Crystal, Space group, System, Functional, Remark, Result
NiPtGe2, Pmc2_1, -, GGA-PBE, -, E_f -0.4 eV/atom
GaAlSbBi, R3m, "(11-20)-oriented surface, 9.0 Å film", GGA-PBE, -, E_vac − E_CBM 3.8 eV
TiTaCN, R3m, "(11-20) surface, 9.2 Å film", GGA-PBEsol, -, mean nearest-neighbour distance 2.085 Å; separation of the film's two opposite outermost atomic planes 7.746 Å; shortest interatomic distance 1.994 Å
NiB, Cmcm, "(001)-oriented surface, 8.9 Å film", r²SCAN, -, work function φ 5.2 eV
SnNbS2Se2, Cm, "2D form, 2 layers", rev-vdW-DF2, -, D(E) averaged from about 0.2 eV below to about 0.2 eV above EF 0.417 states/eV per atom
PdSi, P2_13, "Sn_Si center, 1 in 16", optB88-vdW, doubtful: it includes the strain energy of another functional's geometry, substitution energy E_sub 0.2 eV
YScNb2O8, P2, -, MACE-MPA-0 (machine-learned potential), -, E_f -3.2 eV/atom
TiSeTe, R3m, "2D form, 3 layers", PBE+D3(BJ), doubtful, D(E) averaged from about 0.2 eV below to about 0.2 eV above EF 0.484 states/eV per atom
SnInAg, Amm2, "(010)-oriented surface, 8.7 Å film", GGA-PBE, doubtful: it includes the strain energy of another functional's geometry, surface energy σ 0.5 J/m2
TiHfN2, C2, "Bi_Hf center (site 3 of 3), 16.7% Bi", optB88-vdW, -, D(E) averaged from about 0.4 eV below to about 0.4 eV above EF 0.424 states/eV per atom
Ge2PbC3, -, "2D form, under +1.2% of biaxial strain in its plane", GGA-PBEsol, doubtful, work function φ 4.3 eV
WRe3B8, Cm, "neutral Re vacancy (site 2 of 2), 24-atom cell", GGA-PBEsol, -, D(E) averaged from about 0.4 eV below to about 0.4 eV above EF 0.280 states/eV per atom